DFT results

We ran PBE on AgScS2 in R3m and found that its lattice constant a is 3.766 Å, its lattice constant c is 20.63 Å, its density is 4.264 g/cm³, its mean distance to the nearest neighbour is 2.519 Å and its shortest distance between two atoms is 2.434 Å.